Simulation summary

According to DFT-r2SCAN, the (100) surface of Sn₆Cu₄AuCo [C2/m] (6.2 Å film) has an average nearest-neighbor distance of 2.592 Å, a slab thickness between the outermost nuclei of 5.079 Å and a minimum interatomic distance of 2.539 Å. At the DFT-r2SCAN level, the (10-10) surface of TiHfGe [P-62m] (18.2 Å film) shows an average nearest-neighbor distance of 2.663 Å, a slab thickness between the outermost nuclei of 16.75 Å and a minimum interatomic distance of 2.551 Å. At the DFT-PBEsol level, the (110) surface of Al₄CoRh₅ [P4/mmm] (4.2 Å film) shows an average nearest-neighbor distance of 2.517 Å, a slab thickness between the outermost nuclei of 2.184 Å and a minimum interatomic distance of 2.481 Å. At the r2SCAN+rVV10 level, a nanosheet of Pt₂SSe₂Te [P2₁] (2 layers) shows an average nearest-neighbor distance of 2.379 Å, a thickness d from the bottommost to the topmost atom of 6.233 Å and an average interlayer spacing of 4.356 Å. According to DFT-r2SCAN, the (10-10) surface of Al₂AgAu₂Sr [P-3m1] (11.5 Å film) has an average nearest-neighbor distance of 2.688 Å, a slab thickness between the outermost nuclei of 10.22 Å and a minimum interatomic distance of 2.465 Å. According to DFT-r2SCAN, the (010) surface of BiSn₂SbTe₅ [Cm] (9.3 Å film) has an average nearest-neighbor distance of 2.932 Å, a slab thickness between the outermost nuclei of 6.893 Å and a minimum interatomic distance of 2.799 Å. At the DFT-HSE06 level, the (001) surface of alpha-cristobalite SiO2 [P41212] (5.3 Å film) shows an average nearest-neighbor distance of 1.558 Å, a slab thickness between the outermost nuclei of 4.229 Å and a minimum interatomic distance of 1.510 Å. At the DFT-r2SCAN level, the (11-20) surface of SrHfP2 [R3m] (5.7 Å film) shows an average nearest-neighbor distance of 2.631 Å, a slab thickness between the outermost nuclei of 4.498 Å and a minimum interatomic distance of 2.469 Å. At the DFT-r2SCAN level, the (010) surface of Pd2Bi [Cmc21] (18.2 Å film) shows an average nearest-neighbor distance of 2.759 Å, a slab thickness between the outermost nuclei of 16.35 Å and a minimum interatomic distance of 2.714 Å. At the DFT-HSE06 level, the (101) surface of RbCaCl3 [P4/mbm] (8.7 Å film) shows an average nearest-neighbor distance of 2.736 Å, a slab thickness between the outermost nuclei of 8.324 Å and a minimum interatomic distance of 2.546 Å. According to DFT-PBEsol, a (100) film of YRu2GeSi (about 8 Å thick, with Co for the outermost Ru) has an average nearest-neighbor distance of 2.391 Å, a thickness d from the bottommost to the topmost atom of 6.331 Å and a distance from a substituent to the closest unsubstituted atom of the slab of 2.191 Å. According to DFT-PBEsol, the (100) surface of Fe5Ni7 [C2/m] (15.8 Å film) has an average nearest-neighbor distance of 2.434 Å, a slab thickness between the outermost nuclei of 14.01 Å and a minimum interatomic distance of 2.415 Å.